Computed values

Formula & Space group & Case & Functional & Remark & Result \\
\hline
(010)-oriented Ca$_{2}$MnHfO$_{6}$ surface & P2$_{1}$/c, no. 14 & O termination above O and Ca, from the bulk band edges & DFT-HSE06 & - & electron affinity 3.89 eV \\
Sn$_{3}$Ge$_{2}$Te$_{6}$ & R-3m, no. 166 & - & r2SCAN+rVV10 & - & layer strain when freed -0.7 %; layer spacing in the crystal 21.17 Å; shortest contact between layers 3.82 Å \\
B3 AlAs & - & Be-vacancy pair ($\mathrm{Be_{Al}}$–$\mathrm{V_{As}}$) & DFT-r2SCAN & the host may rearrange around Be_Al–v_As(-2) & transition level above valence band (-1/-2) 1.80 eV \\
(10-11)-oriented 1T-LiVS$_{2}$ surface & - & a half-occupied layer of Li termination above S & DFT-r2SCAN & - & surface energy 0.63 J/m² \\
BaSi(PO$_{4}$)$_{2}$ & C2/m, no. 12 & interstitial H, in the growth that favours it most & r2SCAN with HSE06 band edges & - & formation energy with Fermi level in mid gap 1.98 eV \\
monoclinic SiAs & - & excess electron self-trapped as a small polaron & r2SCAN+rVV10 & no self-trapped carrier was found & trapping energy 0.00 eV \\
Ga3AlSb4 & P-43m & Mg on Al's site, in the growth that favours it most & r2SCAN+rVV10 with HSE06 band edges & - & formation energy with Fermi level in mid gap 0.32 eV \\
SrCu$_{2}$O$_{4}$ & I4$_{1}$/a, no. 88 & F dopant on an O site & DFT-HSE06 & - & transition level above valence band (+1/0) 1.16 eV; transition level below conduction band (+1/0) 1.15 eV \\
Nb2PdSe2S4 & C2/m & - & r2SCAN+rVV10 & - & layer thickness between outermost nuclei 3.54 Å; layer spacing in the crystal 5.98 Å; shortest contact between layers 3.47 Å \\
ZnS & P3m1, no. 156 & F dopant on a S site, site 1a at 0 0 0.34, in the growth that favours it most & r2SCAN with HSE06 band edges & - & formation energy with Fermi level at valence band top (charge +1) -0.71 eV; formation energy with Fermi level at valence band top (charge -1) 4.34 eV \\
(01-12)-oriented NaMn(CN)$_{3}$ surface & R-3, no. 148 & Na (out of NaC) termination above N, C (out of NaC) and N & DFT-r2SCAN & - & work function 5.19 eV \\
(011)-oriented BaLaBi$_{2}$S$_{6}$ surface & P2$_{1}$/c, no. 14 & S termination above S and Bi, from the bulk band edges & r2SCAN+rVV10 & - & electron affinity 3.59 eV \\